DFT results

At the RPBE//r²SCAN+rVV10 level, the reaction Co(CO)3(NO) → Co(CO)2(NO)* + CO* on pristine TiN(100) (1.16 nm² cell) (remark: r2SCAN+rVV10 missed its lab check on barriers; from a constrained structure, not a true saddle; its electronic state is in doubt) shows an ETS relative to the separated reactants of 0.31 eV.